the reaction NH3* → NH2* + H* on Ru(0001) precovered with 2.9 PF3 per nm², 1.02 nm² cell by RPBE//rev-vdW-DF2 (remark: any barrier to entering the layer is left out) -> energy of the transition state relative to the gas-phase reactant 0.63 eV
decomposition of adsorbed TiF$_4$ to adsorbed TiF$_3$ and adsorbed F on silicon-terminated C54 TiSi$_2$(111) with 10.3 preadsorbed chlorine atoms per square nanometer, surface cell area 1.36 nm² by r2SCAN+rVV10//rev-vdW-DF2 (remark: the same calculation in rev-vdW-DF2 missed its lab check on clean surfaces' barriers; the surface itself rearranges; counts from the reactant's rearranged layer; the top may be too high, as its layer is in a higher form than the reactant's; may include a further rebuilding of the surface; a lower path, on which other bonds change too, may exist; only an estimate, as no saddle converged) -> energy of the transition state relative to the gas-phase reactant 2.09 eV, energy of the transition state less that on the clean surface, both relative to the gas 2.21 eV
elementary step MoF$_5$* → MoF$_4$* + F* on tetragonal MoSi$_2$(112) (Si termination) with CH$_3$ pre-adsorbed at 6.5 per nm², surface cell area 1.24 nm² by rev-vdW-DF2 (remark: this method missed its lab check on clean surfaces' barriers; the layer has a lower arrangement that the search missed; the saddle has no imaginary mode on a rigid slab; the surface itself rearranges; the layer rearranges into a higher form than its reference, and a lower one may exist; may include a further rebuilding of the surface) -> energy of the transition state relative to the gas-phase reactant -0.67 eV, energy of the transition state less that on the clean surface, both relative to the gas 1.92 eV
reaction Ti(CH$_3$)Cl$_3$* → Ti(CH$_3$)Cl$_2$* + Cl* on Al-terminated Al$_3$Ti(110) precovered with 7.1 CH$_3$ per nm², surface cell area 1.4 nm² by optB88-vdW//rev-vdW-DF2 (remark: the same calculation in rev-vdW-DF2 missed its lab check on clean surfaces' barriers; the layer has a lower arrangement that the search missed; the surface itself rearranges; the layer rearranges into a higher form than its reference, and a lower one may exist; the search may have missed a lower arrangement of the layer; the layer is metastable; a lower path may have been missed; only an estimate, as no saddle converged) -> energy of the transition state relative to the gas-phase reactant 1.22 eV
reaction MoHCp(CO)3* → MoCp(CO)3* + H* on Mo(110) precovered with 11.4 O per nm², surface cell area 1.75 nm² by RPBE//rev-vdW-DF2 (remark: the layer has a lower arrangement that the search missed) -> energy of the transition state relative to the gas-phase reactant 0.31 eV, energy of the transition state less that on the clean surface, both relative to the gas 3.19 eV
Ru(CO)$_5$* → Ru(CO)$_4$* + CO* on RuAl(100) with Al termination and a CO precoverage of 6.2 per nm², surface cell area 1.61 nm² by optB88-vdW//rev-vdW-DF2 (remark: the same calculation in rev-vdW-DF2 missed its lab check on clean surfaces' barriers; any barrier to entering the layer is left out) -> energy of the transition state relative to the gas-phase reactant -2.09 eV
the reaction Al(CH3)2F* → Al(CH3)2* + F* on Rh(100) by r2SCAN+rVV10//rev-vdW-DF2 (remark: the same calculation in rev-vdW-DF2 missed its lab check; only an estimate, as no saddle converged; a reactant or product has no intact minimum) -> energy of the transition state relative to the gas-phase reactant -0.67 eV
reaction Cu(dmap)2* → Cu(CH3N(CH3)CH2CH(CH2)O)(dmap)* + H* on Al-terminated θ-CuAl2(001) precovered with 1.6 dmap per nm², 1.83 nm² cell, dmap: 1-dimethylamino-2-propoxide by optB88-vdW//rev-vdW-DF2 (remark: the same calculation in rev-vdW-DF2 missed its lab check on clean surfaces' barriers; the surface itself rearranges; the layer rearranges into a higher form than its reference, and a lower one may exist) -> energy of the transition state relative to the gas-phase reactant -1.88 eV
surface reaction CH$_3$OH(ads) → CH$_2$OH(ads) + H(ads) on Cp-covered Ir(111) (1.9 Cp nm⁻²), surface cell area 1.61 nm² by r2SCAN+rVV10//rev-vdW-DF2 (remark: the same calculation in rev-vdW-DF2 missed its lab check on clean surfaces' barriers; the layer has a lower arrangement that the search missed; any barrier to entering the layer is left out) -> energy of the transition state relative to the gas-phase reactant 0.03 eV
Ni(CH$_2$CHCH$_2$)$_2$* → Ni(CH$_2$CHCH$_2$)* + CH$_2$CHCH$_2$* on Cl-precovered, Si-terminated NiSi$_2$(111) (7.8 Cl/nm²), surface cell area 1.15 nm² by optB88-vdW//rev-vdW-DF2 (remark: the same calculation in rev-vdW-DF2 missed its lab check on clean surfaces' barriers; the surface itself rearranges; the layer rearranges into a higher form than its reference, and a lower one may exist) -> energy of the transition state relative to the gas-phase reactant 0.26 eV
reaction SiH$_4$* → SiH$_3$* + H* on Si-terminated TaSi$_2$(10$\bar{1}$2) precovered with 7.9 CH$_3$ per nm², surface cell area 1.53 nm² by r2SCAN+rVV10//rev-vdW-DF2 (remark: the same calculation in rev-vdW-DF2 missed its lab check on clean surfaces' barriers; the layer has a lower arrangement that the search missed; the surface itself rearranges; the layer rearranges into a higher form than its reference, and a lower one may exist; any barrier to entering the layer is left out) -> energy of the transition state relative to the gas-phase reactant -0.82 eV
reaction Sc(Me-amd)Cp2* → Sc(Me-amd)(Cp)* + (Cp)* on Al/Sc-terminated Al3Sc(111) precovered with 3.4 C2H5 per nm², 2.03 nm² cell, Me-amd: N,N'-dimethylacetamidinate by RPBE//rev-vdW-DF2 (remark: any barrier to entering the layer is left out) -> energy of the transition state relative to the gas-phase reactant 2.96 eV